At the DFT (PBEsol) level, Ca6La3AlGa2N3 in C2/m shows a mean bond length at the Al site for 12-fold coordination of 3.456 Å and a mean bond length at the Ga site for 12-fold coordination of 3.449 Å. According to HSE06 hybrid DFT, the (100) surface of LaFeIrSi2 in I-4m2 (6.1 Å film) has a total magnetic moment per atom of 0.5 μB/atom.